Calculated properties

tetragonal Y8InSn5 (I-4, No. 82) by DFT-r2SCAN -> density of states N(E) averaged over approximately E_F ± 0.4 eV 0.475 states/eV per atom
trigonal Ba7Sr4Ca (P-3m1, No. 164) by DFT-r2SCAN -> ΔH_f 0.0 eV per atom
hexagonal Rh2Zn4GeSi (P-6m2, No. 187) by v2-sregTM -> density of states N(E) averaged over approximately E_F ± 0.2 eV 0.190 states/eV per atom
orthorhombic SiSn (Fmmm, No. 69), neutral interstitial H atom, cell size N_atoms = 32 by DFT-HSE06 -> density of states N(E) averaged over approximately E_F ± 0.4 eV 0.156 states/eV per atom
Rh2B, (001) film, ≈8-Å-thick layer by DFT-HSE06 -> vacuum work function 5.1 eV
CaPdBi (F-43m), (110) surface, 7.1 Å film by optB88-vdW -> density of states N(E) averaged over approximately E_F ± 0.2 eV 0.846 states/eV per atom
Sr2BeP2 (Cmc21), (100) surface, 3.9 Å film by DFT-HSE06 -> computed minimum direct energy gap 2.136 eV
Co3PtPd (R3m), (11-20) surface, 9.2 Å film by optPBE-vdW -> vacuum work function 4.8 eV